Formula & System & Method & Distance from Mg to Si (the 4 nearest Si) [Å] & Stretching force constant between Mg and Si (the 4 nearest Si) [eV/Å²] \\
\hline
zincblende Ge$_{0.5}$Si$_{0.5}$ & Mg substituting for Ge ($\mathrm{Mg_{Ge}}$), ordered model, charge -2 & DFT-r2SCAN & 2.49 & 6.5 \\